Crystal	Space group	System	Theory	Result	observed
Zr9Hf3Mg4C3N13	R3m, rhombohedral	-	DFT-r2SCAN	theoretical band gap 0.0 eV	-
ordered K0.5Na0.5NbO2F2	Pnma, orthorhombic	-	r2SCANh	theoretical band gap 4.0 eV	-
WYN3	R3c, rhombohedral	-	DFT-r2SCAN	optical dielectric constant calculated with r2SCAN 10.85	-
PbBa3O	P63/mmc, hexagonal	-	DFT-r2SCAN	E_f -1.6 eV atom⁻¹	-
LuScAl2O6	Ibca	-	DFT-r2SCAN	net magnetic moment μ 0.0 μB/atom	-
Ir2Si3	P63/mmc, hexagonal	-	DFT-r2SCAN	bulk modulus K 210 GPa	-
lithiowodginite (Ta3LiO8)	-	-	DFT-HSE06	net magnetic moment μ 0.0 μB/atom	-
Cs3NaPd2C4	Cm	-	DFT-r2SCAN	E_f 0.0 eV atom⁻¹	-
PdCaO2	C2/m, monoclinic	temperature: 300	Boltzmann equation in PET-MAD, on a structure that the potential relaxed and DFT didn't	average phonon thermal conductivity at 300 K from Boltzmann transport with an ML potential 22.09 W/m·K; largest eigenvalue of the κl tensor at 300 K (MLIP + BTE) 37.26 W/m·K; phonon thermal conductivity κph in the direction where it is lowest, from the Boltzmann equation with an ML potential at 300 K 10.25 W/m·K; max-to-min anisotropy ratio of the phonon thermal conductivity at 300 K from BTE calculations with a machine-learned force field 3.63; mean lattice contribution to the thermal conductivity at 300 K with all elements monoisotopic (Boltzmann equation, machine-learnt potential) 22.89 W/m·K; average phonon linewidth-to-frequency ratio at 300 K from the Boltzmann transport equation with a machine-learned interatomic potential 1.29 %	-
BaSiBr	I-4	-	DFT-r2SCAN	E_f -1.4 eV atom⁻¹	-
NOP2F11	P1, triclinic	-	r2SCAN+rVV10	volume per atom 13 A^3/atom	-
h-magnesia (0001)	-	-	DFT-r2SCAN	valence band maximum below the vacuum level 5.7 eV	MgO (Fm-3m): ionisation energy 6.7 eV (MIES)